r²SCAN+rVV10 predicts that KCaBr3 [Cmcm] has a closest Ca–Br contact distance of 2.85 Å and a closest K–Br contact distance of 3.24 Å.
r²SCAN+rVV10 predicts that Na$_3$SrEu$_2$Sb$_2$As [Amm2, #38] has a DOS at the Fermi level of 0.015 per eV per atom.
r2SCAN predicts that copper(II) niobate [C2/m, #12] has an n-type DOS effective mass of 4.6 m_0, a N$_c$ at 300 K of 2.5e+20 cm⁻³, an energy offset of the next same-spin conduction band of 2.28 eV, an effective hole mass of 8.3 m_0, a valence band DOS mass of 6.6 m_0 and a VB effective density of states at 300 K of 4.3e+20 cm⁻³.
r2SCAN gives Li$_3$Zn$_2$ [R-3m, #166] an average volume per atom of 14.9 Å³ per atom.
r2SCAN predicts that CaFe$_5$As$_3$ [P2$_1$/m, #11] has a net magnetization of 0.31 T and a spin polarization of the density of states at the Fermi level of 15 %.
r2SCAN gives LaCoC2 [P41] a Fermi-level DOS projected onto La 5d orbitals (per eV per La atom) of 0.055, a Fermi-level DOS projected onto La 4f orbitals (per eV per La atom) of 0.010, a Fermi-level DOS projected onto Co 3d orbitals (per eV per Co atom) of 0.14 and a Fermi-level DOS projected onto C 2p orbitals (per eV per C atom) of 0.022.
r²SCAN+rVV10 predicts that ScMgBi$_2$ [R3m, #160] has a reflectivity for light of wavelength 450 nm of 45 %, a reflectivity for light of wavelength 550 nm of 47 %, a reflectivity for light of wavelength 633 nm of 47 % and a reflectivity for light of wavelength 650 nm of 46 %.
r2SCAN predicts that Hf$_3$MnFe$_2$ [P4/mmm, #123] has an elastic constant C$_{11}$ of 230 GPa, an elastic constant C$_{12}$ of 54.0 GPa, an elastic constant C$_{13}$ of 70.5 GPa, an elastic constant C$_{33}$ of 220 GPa, an elastic constant C$_{44}$ of 62.2 GPa and an elastic constant C$_{66}$ of 67.1 GPa.